When a struck Ga lattice atom in indium gallium arsenide InGaAs<sub>2</sub> (CuAu-ordered zinc-blende lattice, recoiling atom coordinated by 4 As, 144-atom supercell at 0 K, launched along [0.79 -1 -0.08] (30° from the nearest bonded neighbour), 0.6 Å impact parameter on the Ga atom 4.1 Å ahead) is calculated with r2SCAN molecular dynamics, the largest single-atom E<sub>kin</sub> excluding the struck atom, following a recoil of 6.91 eV is 2.4 eV, the largest single-atom E<sub>kin</sub> excluding the struck atom, following a recoil of 8.29 eV is 2.8 eV, the largest single-atom E<sub>kin</sub> excluding the struck atom, following a recoil of 9.95 eV is 3.4 eV, the largest single-atom E<sub>kin</sub> excluding the struck atom, following a recoil of 11.9 eV is 3.9 eV, the largest single-atom E<sub>kin</sub> excluding the struck atom, following a recoil of 13.1 eV is 4.3 eV and the largest single-atom E<sub>kin</sub> excluding the struck atom, following a recoil of 14.3 eV is 4.6 eV. When La(C<sub>2</sub>H<sub>7</sub>O<sub>7</sub>P<sub>2</sub>)(H<sub>2</sub>O)<sub>7</sub>²⁺ (aq) (capped square antiprismatic, singlet, ligand bound by 2 phosphoryl O, protonated at alcohol O and phosphoryl O ×3; ligand, in any protonation state: 1-hydroxyethane-1,1-diphosphonate) is calculated with ωB97M-V/SMD//B3LYP-D4 with 12 explicit outer waters, the total outer-water charge (IAO) is 0.49 e. We ran DFT-r2SCAN on an O atom (neighbours In at 2.03 Å (which has 4 O), Zn at 2.05 Å (3 O), In at 2.13 Å (5 O), In at 2.29 Å (6 O); 2.96 Å from the defect) at an O vacancy with one H 2.2 Å away (charge -1; as H on metal; the missing O was bonded to 1 In and 3 Zn; the metals nearest to the vacant site are Zn at 1.5 Å, In at 1.9 Å, Zn at 2.4 Å, Zn at 2.5 Å and Zn at 3.7 Å) in In-Ga-Zn oxide (amorphous, 2:1:2 metal atomic ratio) (remark: not checked against measurements; a learned potential made the glass; metals trap two of the electrons, and in HSE06 such forms are almost never as stable as charge +1; without the cell's charged background, about 0.2 eV higher per unit of positive charge; with the core hole its sign may differ) and found that its initial-state O 1s core-level binding energy shift relative to the O average in the defect-free film is 0.28 eV and its O 1s binding energy shift in the initial-state approximation, relative to the same atom without the defect is -0.24 eV. We ran optB88-vdW//rev-vdW-DF2 on the H<sub>2</sub>O* + O* → 2 OH* step on the (211) surface of Ir, precovered with 9.1 O per nm² (A = 1.09 nm²) (remark: not checked against measurements; the layer rearranges into a higher form than its reference, and a lower one may exist; the layer has a lower arrangement that the search missed; the search may have missed a lower arrangement of the layer) and found that its ΔE<sub>r</sub> (each adsorbed species calculated separately) is 0.05 eV. When carbon incorporated on the oxygen sublattice complexed with sodium in an interstitial position (C<sub>O</sub>–Na<sub>i</sub>) in α-quartz SiO<sub>2</sub> [P3<sub>2</sub>21, trigonal] (charge 0, spin 1/2, about C1 symmetry, nucleus: Na with 4 O at 2.07 to 2.34 Å, part of the defect, 4.84 Å from the atom with the most spin) is calculated with r2SCAN on HSE06 geometries (remark: the isotropic part lacks core polarization), the isotropic hyperfine constant A<sub>iso</sub> of ²³Na is -0.19 MHz and the anisotropic ²³Na hyperfine constant b (A∥ = a + 2b) is 0.15 MHz. When the Nb-Al compound NbAl<sub>3</sub> [I4/mmm, tetragonal] (D0₂₂, ideal shear in the (010)[100] system, relaxed (other stresses zero)) is calculated with RPBE, the true (Cauchy) shear stress when sheared by 21% is 21.2 GPa, the true (Cauchy) shear stress when sheared by 24.5% is 22.5 GPa, the true (Cauchy) shear stress when sheared by 25.8% is 22.5 GPa, the true (Cauchy) shear stress when sheared by 28% is 22.3 GPa and the true (Cauchy) shear stress when sheared by 31.5% is 20.7 GPa. We ran DFT-r2SCAN on the niobium silicide NbSi<sub>2</sub> [P6<sub>2</sub>22, hexagonal] (C40 phase, under uniaxial tensile stress along [2-1-10]) and found that its σ<sub>true</sub> (tension, ε = 15%) is 28.4 GPa, its σ<sub>true</sub> (tension, ε = 17.5%) is 29.0 GPa, its σ<sub>true</sub> (tension, ε = 20%) is 28.9 GPa and its σ<sub>true</sub> (tension, ε = 22.5%) is 27.9 GPa. We ran HSE06 ΔSCF on r2SCAN+rVV10 geometries on a C atom (bonded to 2 H, O and C) of intact adsorbed EtOH on chlorinated rutile TiO2(110), with 2.6 terminal Cl and 2.6 bridging Cl per nm² (areal coverage of 0.87 per square nanometer) (remark: its lab check passed, but had no case like this) and found that its C 1s BE (vs. E<sub>vac</sub> of the adsorbate-free surface, one-point calibration to experiment) is 292.67 eV. We ran LAK on r2SCAN geometries on an O atom (bonded to 1 In and 2 Zn; 1.98 Å from the defect) at interstitial H (charge -1; as a hydroxyl; nearest metals Zn at 2.4 Å, Zn at 2.5 Å, Zn at 2.8 Å, Zn at 2.8 Å and Zn at 2.8 Å) in a-InZnO (In:Zn = 1:1) (remark: such values missed their lab check; a learned potential made the glass; it may ionize in a larger cell; metals trap two of the electrons, and in HSE06 such forms are almost never as stable as charge +1) and found that its oxygen-17 quadrupolar coupling C_Q is 3.98 MHz. We ran r2SCAN ΔSCF on r2SCAN+rVV10 geometries on a surface F atom (bonded to Zr of the adsorbate; 2.6 Å above the adsorbate-free surface's top heavy atom; one of 2 alike) beside reacted Zr(NMe2)4 (split into C4H12F2N2Zr (with F2 from the slab, with no bond to the surface) and 2 × C2H6N (on Si)) on F-covered Si(100)-p(2×1) with all dimers doubly occupied (one F per dimer Si) (areal coverage of 0.85 per square nanometer) (remark: its lab check passed, but had no case like this; other products may be lower) and found that its F 1s BE (vs. E<sub>vac</sub> of the adsorbate-free surface, one-point calibration to experiment) is 689.73 eV. We ran r2SCAN on HSE06 geometries on sulfur incorporated on the oxygen sublattice complexed with fluorine in an interstitial position (S<sub>O</sub>–F<sub>i</sub>) in monoclinic HfO<sub>2</sub> [P2<sub>1</sub>/c, monoclinic] (charge 0, spin 1/2, on the O site with 3 Hf at a mean 2.08 Å, about C1 symmetry, nucleus: O with 4 Hf at 2.16 to 2.31 Å, 2.94 Å from the atom with the most spin) (remark: this charge is never the stable one; the sign means little, as η is near 1) and found that its C<sub>Q</sub>(¹⁷O) is 0.70 MHz. We ran HSE06 on r2SCAN geometries on a Ga atom (bonded to 5 O; 2.35 Å from the defect) at interstitial H (charge +1; as a hydroxyl; nearest metals Ga at 2.3 Å, Ga at 2.4 Å, In at 2.8 Å, Ga at 3.0 Å and Ga at 3.0 Å) in a-InGaO (In:Ga = 1:2) (remark: such values missed their lab check; a learned potential made the glass) and found that its ⁷¹Ga quadrupole coupling constant (C_Q) is 25.3 MHz. When interstitial O near the interfaces of Hf<sub>0.5</sub>Zr<sub>0.5</sub>O<sub>2</sub> over SiO<sub>2</sub> on Si(001) (0.7 Å into the amorphous SiO2 from interface 2, the first interface of SiO2 with Hf0.5Zr0.5O2, bonded to 1 Hf + 2 Zr at charge 0, bonded to 1 Hf + 2 Si at charge -2, Fermi level at the VBM of Si, against O2 molecules) is calculated with HISS (remark: one site in one model; the defect moves or rebonds away from this site; not checked against measurements), the formation energy for a defect charge of 0 is 1.28 eV. We ran DFT-HSE06 on Sn_W–H_ad defect pair in a free-standing trigonal-prismatic (2H) WSe<sub>2</sub> monolayer and found that its upper end of the range of stable charges is 1 e and its smallest stable q (signed) is -1 e. When single-layer α-In<sub>2</sub>Se<sub>3</sub>-structured AlInS<sub>3</sub> with atomic planes S/Al/S/In/S from the bottom up (polar form with its fourfold metal at the bottom, uniform polarization reversal at fixed lattice) is calculated with r2SCAN+rVV10 (remark: not checked against measurements), the switching barrier, polar → reversed form is 342.07 meV per 5-atom cell and the energy barrier for back-switching from the reversed polarization is 33.03 meV per 5-atom cell. We ran DFT-HSE06 on a regular Ge-Ge bond near the GeO<sub>2</sub>/Ge(001) interface with an N atom added (1.1 Å deep in Ge, measured from interface 1) (remark: one site in one model; the defect moves or rebonds away from this site) and found that its M<sub>tot</sub> (spin) for charge state +1 is 0.00 Bohr magnetons, its shortest interatomic distance from the N atom to a bonded neighbour, Ge, charge state +1 is 1.808 Å and its q<sub>IAO</sub>(N), charge state +1 is -0.92 e. We ran r2SCAN molecular dynamics on the recoil ejection of Si from the surface of bare CoSi2(111), ending in a Si-Co-Si trilayer (kick along the outward normal to the Si atom, which has 3 Si-Si and 3 Si-Co bonds to the surface and is outermost, 1.10 nm² cell at 0 K) (remark: not checked against measurements) and found that its estimated residual outward kinetic energy of Si after escape, for a recoil energy of 6.962 eV is 0.16 eV and its estimated residual outward kinetic energy of Si after escape, for a recoil energy of 8.96 eV is 2.40 eV. We ran DFT-r2SCAN on the Fe-Al compound FeAl [Pm-3m, cubic] ([110] tensile deformation with full transverse and shear relaxation) (remark: a lower, probably false magnetic state was set aside; run without spin, though a magnetic state lies lower at the highest stress; past the first instability in r2SCAN) and found that its volumetric strain at a tensile strain of 22.5% is 15.9 %, its volumetric strain at a tensile strain of 25% is 18.0 %, its volumetric strain at a tensile strain of 27.5% is 19.9 %, its volumetric strain at a tensile strain of 30% is 22.1 % and its volumetric strain at a tensile strain of 32.5% is 23.9 %. When one Ne atom in amorphous Al2SiO5 (at one cell's lowest site, centred 2.59 Å from the nearest atom of the undisturbed glass, closest contact Ne to O 2.64 Å, at rest) is calculated with r2SCAN+rVV10 (remark: a learned potential made the glass), the highest harmonic normal-mode frequency of the gas species with the glass network fixed is 150 cm-1, the guest harm. vib. freq. (2nd highest, glass fixed) is 130 cm-1 and the ω<sub>harm</sub> of the guest (3rd highest mode, fixed host) is 80 cm-1. When the reaction Rh(EtCp)(chd)(g) + 69/4 O2(g) → Rh(s) + 13 CO2(g) + 17/2 H2O(g) (chd: 1,3-cyclohexadiene) is calculated with RPBE//rev-vdW-DF2 (remark: this method missed its lab check, putting depositions too far uphill), the reaction energy without zero-point or thermal corrections is -70.66 eV, the ΔG<sub>rxn</sub> (200 °C, each gas at 1 bar) is -72.20 eV, the ΔG<sub>rxn</sub> (300 °C, each gas at 1 bar) is -72.61 eV and the ΔG<sub>rxn</sub> (400 °C, each gas at 1 bar) is -73.02 eV. We ran DFT-r2SCAN on Cl on C's site in 4H-SiC [P63mc] (4H polytype, charge +1, on the C site with 4 Si at 1.88 to 1.90 Å, atom: C with 4 Si at 1.82 to 1.91 Å, 3.1 Å from the defect) (remark: the ground state's spin is unsure) and found that its ground-state Bader charge of C is -2.73 e and its defect-induced change in the Bader charge on carbon is 0.00 e. When an O atom (bonded to 3 Ga; 3.37 Å from the defect) at interstitial H (charge -1; as a hydroxyl; nearest metals Ga at 2.5 Å, Ga at 2.6 Å, Ga at 2.9 Å, Ga at 3.2 Å and Ga at 3.2 Å) in Ga<sub>2</sub>O<sub>3</sub> (amorphous) is calculated with DFT-r2SCAN (remark: not checked against measurements; a learned potential made the glass; it may ionize in a larger cell; metals trap two of the electrons; without the cell's charged background, about 0.2 eV higher per unit of positive charge; with the core hole its sign may differ), the initial-state O 1s core-level binding energy shift relative to the O average in the defect-free film is -0.38 eV and the O 1s binding energy shift in the initial-state approximation, relative to the same atom without the defect is 0.03 eV. When the gas-phase ligand exchange Co(tmeda)Cl2 + SiH2I2 → Co(tmeda)ClI + SiH2ClI (tmeda: tetramethylethylenediamine) is calculated with transition-state theory with Eckart tunneling on PBE0-D3(BJ)//ωB97X-D3(BJ) (remark: not checked against measurements), the common logarithm of the high-pressure limiting rate coefficient in cm³ molecule⁻¹ s⁻¹ at 100 °C is -22.1, the common logarithm of the high-pressure limiting rate coefficient in cm³ molecule⁻¹ s⁻¹ at 200 °C is -20.9, the common logarithm of the high-pressure limiting rate coefficient in cm³ molecule⁻¹ s⁻¹ at 300 °C is -20.1 and the common logarithm of the high-pressure limiting rate coefficient in cm³ molecule⁻¹ s⁻¹ at 400 °C is -19.5. When carbon incorporated on the oxygen sublattice complexed with strontium incorporated on the hafnium sublattice (CO–SrHf) in hafnium zirconium oxide HfZrO<sub>4</sub> [Pc, monoclinic] (polar orthorhombic phase, Hf and Zr in alternate (001) planes, charge 0, on the O site with 2 Zr at 2.04 to 2.16 Å and 1 Hf at 2.13 Å, atom: C with 2 O at 1.50 to 1.51 Å and 2 Zr at 2.12 to 2.25 Å, part of the defect) is calculated with PBEsol ΔSCF on r2SCAN geometries (remark: such values missed their lab check), the ΔE<sub>B</sub>(C 1s) relative to C_O (q = -2) is 4.76 eV.